Simulation summary

compound; space group; case; functional; remark; result
low-density a-InGaZnO4 (ρ = 4.75 g/cm³); -; "Zn atom (bonded to 4 O; 3.60 Å from the defect) at an O vacancy holding one H (charge +1; as H on metal; the missing O was bonded to 1 In and 3 Zn; nearest metals Zn at 1.9 Å, In at 1.9 Å, Zn at 2.0 Å, Zn at 3.1 Å and Zn at 3.2 Å)"; HSE06 on r²SCAN geometries; "such values missed their lab check; a learned potential made the glass"; C_Q(⁶⁷Zn) 38.9 MHz
α-quartz SiO2; P3221; Zr on Si's site next to interstitial Na, charge +1, atom: O with 1 Si at 1.62 Å, 1 Zr at 1.98 Å and 1 Na at 2.37 Å, 2.0 Å from the defect; PBEsol ΔSCF on r²SCAN geometries; such values missed their lab check; E_B(O 1s) − E_B(O 1s, perfect crystal) 0.18 eV